| Compound | Symmetry | Theory | Theoretical widest gap in the density of states around EF [eV] | Theoretical gap between the highest occupied and lowest unoccupied levels [eV] | experiment |
|---|---|---|---|---|---|
| fluorite CaF2 | - | sX-LDA | 9.382 | 9.382 | band gap 11.8 eV (indirect) |
| monoclinic BaBiO3 | C2/m | HSE06 | 0.708 | 0.708 | - |